Formula & Symmetry & Method & Remark & Debye temperature derived from elastic moduli [K] \\
\hline
trigonal Cd$_8$S$_4$Te$_3$Se & P3m1 & PET-OMAD-S (machine-learned potential) & - & 168.2 \\
triclinic HfGeSi$_4$N$_8$ & P1 & GFN1-xTB (tight binding) & - & 491.6 \\
tetragonal Mg$_2$SnSiN$_4$ & I-4 & DFT-PBE & - & 615.3 \\
rhombohedral YGa$_3$O$_6$ & R3 & SevenNet-0 (machine-learned potential) & - & 479.0 \\
monoclinic SrHfCd$_4$Sb$_4$ & P2/m & MACE-MPA-0 (machine-learned potential) & doubtful: it relaxed to a cell whose proportions differ from the given one's by over 8% & 141.6 \\
NaLiTaNbO6 & R3 & SevenNet-0 (machine-learned potential) & - & 432.6 \\
monoclinic Cu$_2$InAlO$_4$ & C2/m & DFT-PBEsol & - & 446.1 \\
Si7Ge3CSn3 & Cm & PET-MAD-S 1.6 (machine-learned potential) & - & 391.7 \\
orthorhombic MgZnSnO$_4$ & Imma & MACE-MPA-0 (machine-learned potential) & - & 480.1 \\
Cd2TeSe & P-4m2 & DFT (LDA) & - & 173.0 \\
tetragonal Cs$_5$KTe$_2$H$_2$ & I4/mmm & PET-OMat-S (machine-learned potential) & - & 143.5 \\
tetragonal Ca$_4$AsSbO & I4mm & DFT-PBEsol & - & 362.5 \\
In3Sb2P & I-4m2 & DFT-r2SCAN & - & 221.1 \\
CdZn5Te3Se3 & Cm & PET-OMAD-S (machine-learned potential) & - & 226.9 \\
tetragonal Hf$_2$SnSiO$_8$ & I-4m2 & DFT-PBEsol & - & 447.8 \\
tetragonal SnPbGe$_2$Se$_4$ & P4/mmm & DFT (LDA) & - & 276.2 \\
In4GaSb5 & Cm & DFT-PBE & doubtful & 188.2 \\
cubic SrCaSn$_2$O$_6$ & Fm-3m & MACE-MPA-0 (machine-learned potential) & - & 537.8 \\
monoclinic Fe$_3$Co$_2$Ni$_7$ & P2/m & MEAM (force field) & - & 486.1 \\
orthorhombic In$_4$PAs$_3$ & Pmm2 & PET-OMAD-S (machine-learned potential) & - & 244.4 \\
triclinic ZrGe$_2$Si$_3$O$_{12}$ & P1 & MACE-MPA-0+D3(BJ) (machine-learned potential) & - & 360.8 \\
trigonal NiCdZnSn & P3m1 & DFT-PBEsol & - & 208.3 \\
trigonal Hf$_3$ZrAl$_4$N$_8$ & P-3m1 & PET-OMat-S (machine-learned potential) & - & 656.9 \\
rhombohedral ScAlO$_3$ & R-3 & DFT-PBE & - & 762.2 \\
Li2NbBiO6 & R-3 & DFT-r2SCAN & - & 549.0 \\
monoclinic Ga$_3$AlN$_2$P$_2$ & Cm & PET-MAD-S 1.6+D3(BJ) (machine-learned potential) & - & 534.4 \\
Sr4MoWCr2O12 & I4/mmm & PET-OMat-S (machine-learned potential) & not the ground state & 535.8 \\
triclinic SnPbGe$_2$Se$_2$S$_2$ & P1 & SevenNet-0 (machine-learned potential) & - & 143.0 \\
orthorhombic TaW$_2$CN$_2$ & Amm2 & DFT-PBE & - & 586.3 \\
Hf4C3N & Pm-3m & DFT (LDA) & - & 575.1 \\
orthorhombic Al$_4$SnSiO$_{10}$ & Amm2 & DFT-r2SCAN & - & 745.3 \\
rhombohedral In$_2$PSb & R-3m & DFT-PBE & - & 206.0 \\